Computed values

At the DFT-PBEsol level, FeSe (space group P63/mmc) (+0.75% uniaxial strain along [1-100]) shows a density of states N(E) averaged over approximately E_F ± 0.2 eV of 1.050 states/eV per atom, a Fermi velocity averaged over the Fermi surface of 2.713 10⁵ m/s, a spin polarization P close to the Fermi level of -36.76 %, a highest spin magnetic moment among all atomic sites of 1.763 μ_B, a strain energy E_s of 0.285 meV/atom and a uniaxial stress (tension positive) of 0.788 GPa. At the DFT-PBEsol level, Mo2 W5 (space group Fmmm, no. 69) (+3.6% strain along [010], no Poisson relaxation) shows a density of states N(E) averaged over approximately E_F ± 0.2 eV of 0.540 states/eV per atom, a strain energy E_s of 28.95 meV/atom and a uniaxial stress (tension positive) of 16.02 GPa. According to DFT-PBEsol, CeAgSn (space group P63mc) (remark: doubtful) has a density of states N(E) averaged over approximately E_F ± 0.2 eV of 2.153 states/eV per atom and a spin polarization P close to the Fermi level of 92.47 %. At the DFT-r2SCAN level, Ge1 Pd1 Pt3 Si3 (space group Pm, no. 6) (at 16 gigapascals) shows a density of states N(E) averaged over approximately E_F ± 0.2 eV of 0.215 states/eV per atom. According to DFT-PBE, FeCoNi2 (space group F-43m) (at 6 GPa) has a density of states N(E) averaged over approximately E_F ± 0.2 eV of 1.101 states/eV per atom, a Fermi velocity averaged over the Fermi surface of 2.209 10⁵ m/s, a spin polarization P close to the Fermi level of -69.45 % and a highest spin magnetic moment among all atomic sites of 2.666 μ_B. At the DFT-PBEsol level, iron diantimonide (space group I4/mcm, no. 140) ([001] axis strained uniaxially by -0.5%) shows a density of states N(E) averaged over approximately E_F ± 0.2 eV of 0.833 states/eV per atom, a highest spin magnetic moment among all atomic sites of 1.474 μ_B, a strain energy E_s of 0.217 meV/atom and a uniaxial stress (tension positive) of -0.790 GPa. At the DFT-PBEsol level, Ga4 Pd4 Sr1 Zr1 (space group P4mm, no. 99) (ε_biax = -3% in the (001) plane) shows a density of states N(E) averaged over approximately E_F ± 0.2 eV of 0.572 states/eV per atom. According to DFT-PBEsol, NiBe (space group Pm-3m) has a density of states N(E) averaged over approximately E_F ± 0.2 eV of 0.483 states/eV per atom and a Fermi velocity averaged over the Fermi surface of 4.496 10⁵ m/s. At the DFT (LDA) level, Pb2Si (space group Imm2) (at 4 GPa) shows a density of states N(E) averaged over approximately E_F ± 0.2 eV of 0.098 states/eV per atom. According to DFT (LDA), In2TeS (space group R-3m) has a density of states N(E) averaged over approximately E_F ± 0.2 eV of 0.507 states/eV per atom and a Fermi velocity averaged over the Fermi surface of 7.114 10⁵ m/s. According to LAK, L11 PtCu (space group R-3m) (at 12 GPa) has a density of states N(E) averaged over approximately E_F ± 0.2 eV of 0.368 states/eV per atom, a Fermi velocity averaged over the Fermi surface of 8.409 10⁵ m/s and an enthalpy relative to the CsCl-type phase of -48.73 meV/atom. According to DFT (LDA), Ta2Nb2Si3Ge (space group Pm) (+1.5% biaxial strain in the (001) plane, other dimensions held) has a density of states N(E) averaged over approximately E_F ± 0.2 eV of 0.434 states/eV per atom. At the PW91 level, Zr2Ni2Ge3Si (space group Pm) (+5.4% shear strain between [100] and [010]) shows a density of states N(E) averaged over approximately E_F ± 0.2 eV of 0.321 states/eV per atom. At the WC level, Al1 As1 Co2 Gd2 (space group P4mm, no. 99) shows a density of states N(E) averaged over approximately E_F ± 0.2 eV of 0.879 states/eV per atom, a spin polarization P close to the Fermi level of 32.73 % and a highest spin magnetic moment among all atomic sites of 7.005 μ_B. At the DFT-r2SCAN level, B27 titanium monosilicide (ε_biax = +2% in the (001) plane) shows a density of states N(E) averaged over approximately E_F ± 0.2 eV of 0.271 states/eV per atom. According to DFT-PBEsol, TiNb3CN3 (space group P4/mmm) (-2% biaxial strain in the (001) plane) (remark: doubtful: the k-mesh, or the interpolation on it, may be too coarse) has a density of states N(E) averaged over approximately E_F ± 0.2 eV of 0.425 states/eV per atom.